Calculated properties

[r2SCAN meta-GGA] V2AlB6 in P6/mmm (remark: metallic, and in good metals electrons carry most of the heat): bulk over shear modulus = 1.16, longitudinal sound speed = 10.7 km/s, transverse sound speed = 6.75 km/s, mean sound speed = 7.43 km/s, Debye temperature = 1105 K, minimum lattice thermal conductivity = 3.4 W/(m K)
[r2SCAN meta-GGA] rhombohedral La6NiRuIn2 in #148 (remark: metallic, and in good metals electrons carry most of the heat): bulk over shear modulus = 4.13, longitudinal sound speed = 3.10 km/s, transverse sound speed = 1.32 km/s, mean sound speed = 1.50 km/s, Debye temperature = 141 K, minimum lattice thermal conductivity = 0.32 W/(m K)
[r2SCAN meta-GGA] orthorhombic Er2NiSn6 in #65 (remark: metallic, and in good metals electrons carry most of the heat): bulk over shear modulus = 1.58, longitudinal sound speed = 3.91 km/s, transverse sound speed = 2.29 km/s, mean sound speed = 2.54 km/s, Debye temperature = 263 K, minimum lattice thermal conductivity = 0.57 W/(m K)
[r2SCAN meta-GGA] monoclinic Ba2Ru3O10 in #12: bulk over shear modulus = 2.76, longitudinal sound speed = 4.05 km/s, transverse sound speed = 2.00 km/s, mean sound speed = 2.25 km/s, Debye temperature = 276 K, minimum lattice thermal conductivity = 0.76 W/(m K)
[r2SCAN meta-GGA] tetragonal Sc3TaPd12 in #123 (remark: metallic, and in good metals electrons carry most of the heat): bulk over shear modulus = 2.13, longitudinal sound speed = 5.14 km/s, transverse sound speed = 2.76 km/s, mean sound speed = 3.09 km/s, Debye temperature = 368 K, minimum lattice thermal conductivity = 0.95 W/(m K)
[r2SCAN meta-GGA] monoclinic Sr3Rh4Cu2 in #12 (remark: metallic, and in good metals electrons carry most of the heat): bulk over shear modulus = 2.63, longitudinal sound speed = 4.16 km/s, transverse sound speed = 2.09 km/s, mean sound speed = 2.34 km/s, Debye temperature = 250 K, minimum lattice thermal conductivity = 0.60 W/(m K)
[r2SCAN meta-GGA] Y3P2Te in P-3m1 (remark: metallic, and in good metals electrons carry most of the heat): bulk over shear modulus = 1.47, longitudinal sound speed = 5.52 km/s, transverse sound speed = 3.29 km/s, mean sound speed = 3.65 km/s, Debye temperature = 372 K, minimum lattice thermal conductivity = 0.79 W/(m K)
[r2SCAN meta-GGA] monoclinic Ca2RhSn2 in #12 (remark: metallic, and in good metals electrons carry most of the heat): bulk over shear modulus = 2.32, longitudinal sound speed = 4.11 km/s, transverse sound speed = 2.15 km/s, mean sound speed = 2.40 km/s, Debye temperature = 243 K, minimum lattice thermal conductivity = 0.54 W/(m K)